Simulation summary

At the HSE06 on r2SCAN+rVV10 geometries level, Ta,N-codoped polar orthorhombic Hf0.5Zr0.5O2 (Pca2₁) with Ta on 3.12% of cation sites and N on 1.56% of anion sites (stress-free, one quasi-random Zr16Hf15TaO63N cell, lowest unconstrained path found for polarization reversal in 32 formula units) (remark: not checked against measurements) shows an activation barrier for ferroelectric switching of 66.5 meV per formula unit.
According to HSE06 on r2SCAN+rVV10 geometries, ZrO2:Al (Pca2₁, 6.25% cation-site substitution, 1.56% of O sites vacant for charge balance) ((111) film at +1% biaxial strain, one quasi-random Zr30Al2O63 cell, uniform polarization reversal with the polar and spacer layers swapping roles) (remark: not checked against measurements) has an activation barrier for ferroelectric switching of 25.1 meV per formula unit.
According to HSE06 on r2SCAN+rVV10 geometries, polar orthorhombic (Pca21) Hf0.5Zr0.5O2 with Ce on 6.25% of the cation sites ((111) film at +3% biaxial strain, one quasi-random Hf15Zr15Ce2O64 cell, uniform polarization reversal with the polar and spacer layers swapping roles) (remark: not checked against measurements; may be too low, as this method's own top may lie elsewhere) has an activation barrier for ferroelectric switching of 8.9 meV per formula unit.
At the r2SCAN+rVV10 level, HfO2:Mg (Pca2₁, 3.12% cation-site substitution, 1.56% of O sites vacant for charge balance) ((111) film at -3% biaxial strain, one quasi-random Hf31MgO63 cell, lowest unconstrained path found for polarization reversal in 32 formula units) (remark: not checked against measurements; the path passes a structure below both polar states) shows an activation barrier for ferroelectric switching of 23.7 meV per formula unit.
At the r2SCAN+rVV10 level, wurtzite ZnO ((0001) film at -3% biaxial strain, lowest unconstrained path found for polarization reversal in 48 formula units) (remark: not checked against measurements) shows an activation barrier for ferroelectric switching of 85.6 meV per formula unit.
At the r2SCAN+rVV10 level, In-doped wurtzite GaN with In on 41.7% of cation sites (stress-free, one quasi-random Ga28In20N48 cell, uniform polarization reversal through the layered hexagonal structure) (remark: not checked against measurements) shows an activation barrier for ferroelectric switching of 397.8 meV per formula unit, a ΔE between final and initial polarization states, E_final − E_initial, with dopants kept on their original sites of -0.4 meV per formula unit and a half of the polarisation reversal 2P_s along the c-axis of 121.8 μC/cm².
According to DFT (LDA), wurtzite Al0.75Sc0.25N with Y on 8.33% of the cation sites ((0001) film at +1% biaxial strain, one quasi-random Al32Sc12Y4N48 cell, uniform polarization reversal through the layered hexagonal structure) (remark: not checked against measurements) has an activation barrier for ferroelectric switching of 168.5 meV per formula unit and a ΔE between final and initial polarization states, E_final − E_initial, with dopants kept on their original sites of 13.4 meV per formula unit.
According to HSE06 on r2SCAN+rVV10 geometries, Ga-doped wurtzite Al0.75Sc0.25N with Ga on 50% of cation sites (stress-free, one quasi-random Ga24Sc12Al12N48 cell, lowest unconstrained path found for polarization reversal in 48 formula units) (remark: not checked against measurements) has an activation barrier for ferroelectric switching of 84.7 meV per formula unit.
According to DFT-PBEsol, ZrO2 with molybdenum on 6.25% of its cation sites and charge-compensating vacancies on 3.12% of its cation sites, in the polar orthorhombic Pca2_1 phase (stress-free, one quasi-random Zr29Mo2O64 cell, uniform polarization reversal with oxygen crossing the cation planes, through Pbcm) (remark: not checked against measurements) has an activation barrier for ferroelectric switching of 128.0 meV per formula unit, a ΔE between final and initial polarization states, E_final − E_initial, with dopants kept on their original sites of 3.7 meV per formula unit and a half of the polarisation reversal 2P_s along the c-axis of 67.1 μC/cm².
At the HSE06 on r2SCAN+rVV10 geometries level, HfO2:Lu (Pca2₁, 6.25% cation-site substitution, 1.56% of O sites vacant for charge balance) (stress-free, one quasi-random Hf30Lu2O63 cell, uniform polarization reversal with the polar and spacer layers swapping roles) (remark: not checked against measurements; may be too low, as this method's own top may lie elsewhere; another path to the same state is lower) shows an activation barrier for ferroelectric switching of 55.6 meV per formula unit.
According to DFT (LDA), polar orthorhombic (Pca21) Hf0.5Zr0.5O2 with uncompensated vacancies on 1.56% of the O sites ((001) film at -2% biaxial strain, one quasi-random Hf16Zr16O63 cell, uniform polarization reversal with the polar and spacer layers swapping roles) (remark: not checked against measurements) has an activation barrier for ferroelectric switching of 54.6 meV per formula unit, a ΔE between final and initial polarization states, E_final − E_initial, with dopants kept on their original sites of 5.0 meV per formula unit and a half of the polarisation reversal 2P_s along the c-axis of 62.4 μC/cm².
According to r2SCAN+rVV10, polar orthorhombic (Pca21) HfO2 ((011) film at +3% biaxial strain, uniform polarization reversal with oxygen crossing the cation planes, through Pbcm) (remark: not checked against measurements) has an activation barrier for ferroelectric switching of 160.6 meV per formula unit, a half of the polarisation reversal 2P_s along the c-axis of 74.6 μC/cm² and a projection of the spontaneous electric polarisation onto the film normal of 51.1 μC/cm².
According to DFT (r2SCAN), Zn-Ta co-doped wurtzite GaN with 8.33% Zn and 4.17% Ta on the cation sites (stress-free, one quasi-random Ga42Zn4Ta2N48 cell, uniform polarization reversal through the layered hexagonal structure) (remark: not checked against measurements) has an activation barrier for ferroelectric switching of 421.1 meV per formula unit, a ΔE between final and initial polarization states, E_final − E_initial, with dopants kept on their original sites of 2.2 meV per formula unit and a half of the polarisation reversal 2P_s along the c-axis of 131.6 μC/cm².
At the DFT (LDA) level, ZrO2:Sc (Pca2₁, 6.25% cation-site substitution, 1.56% of O sites vacant for charge balance) ((001) film at -2% biaxial strain, one quasi-random Zr30Sc2O63 cell, uniform polarization reversal through the tetragonal structure) (remark: not checked against measurements) shows an activation barrier for ferroelectric switching of 23.3 meV per formula unit, a ΔE between final and initial polarization states, E_final − E_initial, with dopants kept on their original sites of 4.5 meV per formula unit and a half of the polarisation reversal 2P_s along the c-axis of 56.6 μC/cm².
According to r2SCAN+rVV10, FE o-phase ZrO2 (Pca2_1) containing substitutional Y (12.5% of cations, filling adjacent bc cation planes in turn) and compensating O vacancies (3.12% of O sites) (stress-free, Zr28Y4O62 cell, uniform polarization reversal with the polar and spacer layers swapping roles) (remark: not checked against measurements; the polar phase is strongly distorted) has an activation barrier for ferroelectric switching of 44.3 meV per formula unit, a ΔE between final and initial polarization states, E_final − E_initial, with dopants kept on their original sites of 34.3 meV per formula unit and a half of the polarisation reversal 2P_s along the c-axis of 38.8 μC/cm².
At the HSE06 on r2SCAN+rVV10 geometries level, HfO2:Ni (Pca2₁, 6.25% cation-site substitution, 3.12% of O sites vacant for charge balance) (stress-free, one quasi-random Hf30Ni2O62 cell, lowest unconstrained path found for polarization reversal in 32 formula units) (remark: not checked against measurements; an electronic state is unsure) shows an activation barrier for ferroelectric switching of 34.7 meV per formula unit.
At the DFT (LDA) level, HfO2:Sr (Pca2₁, 3.12% cation-site substitution, 1.56% of O sites vacant for charge balance) ((001) film at -2% biaxial strain, one quasi-random Hf31SrO63 cell, lowest unconstrained path found for polarization reversal in 32 formula units) (remark: not checked against measurements; the path passes a structure below both polar states) shows an activation barrier for ferroelectric switching of 30.5 meV per formula unit.
According to DFT-PBEsol, ZrO2:Ni (Pca2₁, 9.38% cation-site substitution, 4.69% of O sites vacant for charge balance) (stress-free, one quasi-random Zr29Ni3O61 cell, uniform polarization reversal through the tetragonal structure) (remark: not checked against measurements; probably an upper bound) has an activation barrier for ferroelectric switching of 17.2 meV per formula unit.
At the DFT (LDA) level, w-GaN:Sc with Sc at 41.7% of cation sites, filling adjacent (0001) cation layers successively (stress-free, Ga28Sc20N48 cell, uniform polarization reversal through the layered hexagonal structure) (remark: not checked against measurements) shows an activation barrier for ferroelectric switching of 135.7 meV per formula unit and a ΔE between final and initial polarization states, E_final − E_initial, with dopants kept on their original sites of -1.7 meV per formula unit.
At the DFT-PBEsol level, ZrO2:Sr (Pca2₁, 3.12% cation-site substitution, 1.56% of O sites vacant for charge balance) ((001) film at -1% biaxial strain, one quasi-random Zr31SrO63 cell, uniform polarization reversal with oxygen crossing the cation planes, through Pbcm) (remark: not checked against measurements) shows an activation barrier for ferroelectric switching of 132.9 meV per formula unit, a ΔE between final and initial polarization states, E_final − E_initial, with dopants kept on their original sites of -0.1 meV per formula unit and a half of the polarisation reversal 2P_s along the c-axis of 63.8 μC/cm².
At the DFT (LDA) level, orthorhombic Pca2_1 ZrO2 with Y and Sc on 3.12% and 3.12% of the cation sites and compensating V_O on 1.56% of the O sites (stress-free, one quasi-random Zr30YScO63 cell, uniform polarization reversal with the polar and spacer layers swapping roles) (remark: not checked against measurements) shows an activation barrier for ferroelectric switching of 32.7 meV per formula unit, a ΔE between final and initial polarization states, E_final − E_initial, with dopants kept on their original sites of 19.0 meV per formula unit and a half of the polarisation reversal 2P_s along the c-axis of 50.9 μC/cm².
At the HSE06 on r2SCAN+rVV10 geometries level, Er-doped wurtzite GaN with Er on 33.3% of cation sites (stress-free, one quasi-random Ga32Er16N48 cell, lowest unconstrained path found for polarization reversal in 48 formula units) (remark: not checked against measurements) shows an activation barrier for ferroelectric switching of 53.2 meV per formula unit.
According to DFT-PBEsol, vacancy-compensated Y-doped Pca2₁ ZrO2 (Y on 6.25% of cation sites, vacancies on 1.56% of O sites) with the dopants filling adjacent cation planes normal to b in turn (stress-free, Zr30Y2O63 cell, lowest unconstrained path found for polarization reversal in 32 formula units) (remark: not checked against measurements) has an activation barrier for ferroelectric switching of 20.1 meV per formula unit.
According to DFT-PBEsol, Hf0.5Zr0.5O2 with tungsten on 6.25% of its cation sites and charge-compensating vacancies on 3.12% of its cation sites, in the polar orthorhombic Pca2_1 phase (stress-free, one quasi-random Zr15Hf14W2O64 cell, lowest unconstrained path found for polarization reversal in 32 formula units) (remark: not checked against measurements) has an activation barrier for ferroelectric switching of 31.2 meV per formula unit.